a-InGaZnO4 (low density, 5.24 g/cc), In atom (bonded to 4 O; to 6 O without the defect; 2.53 Å from the defect) at an O vacancy (charge +2; the missing O was bonded to 2 In and 2 Zn; nearest metals Zn at 2.3 Å, In at 2.5 Å, Zn at 3.1 Å, Ga at 3.3 Å and In at 3.3 Å) by r²SCAN (remark: such values missed their lab check, which had only other elements; a learned potential made the glass; the sign means little, as η is near 1) => ¹¹⁵In quadrupolar coupling constant C_Q 174 MHz, quadrupolar asymmetry 0.98